[PBE] PbPd2As2 (lead palladium arsenide) in P4/nmm, No. 129, (100) slab, 6.6-Å-thick slab: N(E) within ~0.2 eV of EF = 0.483 states/eV per atom